Compound  Symmetry  Theory  Result
Ba3BiSnO4  C2/m  DFT (r2SCAN)  energy of formation -2.13 eV/atom
Co1 F3 O2 Sn2  P21/c  r2SCAN+U+rVV10  volume 14.5 Å³/atom
Fe2W2O9  Cmc21  hybrid DFT (HSE06)  largest atomic moment 3.71 μB; magnetisation 0.00 T; lead of parallel spins over the best other order -169 meV per magnetic atom
Cr1 Fe3 Mo4 Pt8  P4/mmm  DFT (r2SCAN)  density 15.37 g/cm³; energy above competing phases 29 meV/atom; cohesive energy 5.67 eV/atom; states at Fermi level 0.56 per eV per atom